First-principles data

* hydroxylated (-111) surface of monoclinic HfO<sub>2</sub> (2.3 terminal OH/nm², 2.3 bridging OH/nm², 2.3 H<sub>2</sub>O/nm²), F atom (bonded to Mo, and to Hf of the surface; accepting an H bond from O; F-Mo 2.12 Å, F-surface Hf 2.16 Å; one of 2 alike) of intact adsorbed MoF6, coverage 0.76 per nm²: r2SCAN ΔSCF on r2SCAN+rVV10 geometries (remark: not checked against measurements; a bond of the surface opens) ΔBE(F 1s) vs. F bonded to Mo in MoF<sub>6</sub>(g) -3.56 eV, F 1s binding-energy shift excluding final-state relaxation, relative to F bound to Mo in gaseous MoF<sub>6</sub> -2.37 eV, final-state contribution to the F 1s core-level shift relative to F bonded to Mo in gas-phase MoF<sub>6</sub> -1.19 eV